Calculated properties

Ti3InN (C2/m), (010) surface, 8.3 Å thin film by HSE06 (remark: doubtful: it includes the strain energy of another functional's geometry) -> surface energy σ 1.76 J m-2
MgBe2Zn2S5 (R3m), (11-20) surface, 5.5 Å thin film by PBEsol -> surface energy σ 0.54 J m-2
BaZrP2 (R-3m), (11-20) surface, 5.9 Å thin film by TM (remark: doubtful: it includes the strain energy of another functional's geometry) -> surface energy σ 1.09 J m-2
HfPdIn (P-62m), (10-10) surface, 6.6 Å thin film by PET-OMAD-S (machine-learned potential) -> surface energy σ 1.73 J m-2
Sc3Rh2Ag (P4/mmm), (110) surface, 6.8 Å thin film by PET-OMat-S (machine-learned potential) -> surface energy σ 1.26 J m-2
SnGe3S2Se2 (R3m), (11-20) surface, 9.8 Å thin film by PBEsol -> surface energy σ 0.36 J m-2
Ca3YHf2As6 (C2/m), (010) surface, 5.9 Å thin film by r2SCAN+SOC (remark: doubtful: it includes the strain energy of another functional's geometry) -> surface energy σ 1.30 J m-2
NaCu4S4 (P-3m1), (11-20) surface, 7.5 Å thin film by CHGNet 0.3.0 (machine-learned potential) -> surface energy σ 0.22 J m-2